Formula  Space group  System  Method  Result
Ag₂ZnGeTe₄  Pc, no. 7  -  r2SCAN+rVV10  κ_L along the highest-κ direction at 300 K (r2SCAN, BTE) 1.05 W/m·K
MgNb6O16  Cm  temperature: 300  r2SCAN  κ_L along the highest-κ direction at 300 K (r2SCAN, BTE) 6.15 W/m·K; average lattice thermal conductivity κ_L at 300 K without isotope scattering (Boltzmann transport equation, r2SCAN) 5.14 W/m·K; four-phonon contribution to the total scattering rate of heat-carrying phonons at 300 K (BTE, r2SCAN) 6.2 %; mean free path above which phonons carry half of the heat at 300 K (Boltzmann transport, r²SCAN) 23.8 nm; phononic thermal conductivity κ_ph parallel to the crystallographic a axis at 300 K from the BTE at the r2SCAN level 5.11 W/m·K; κ_lat,b (300 K, BTE, r2SCAN) 6.15 W/m·K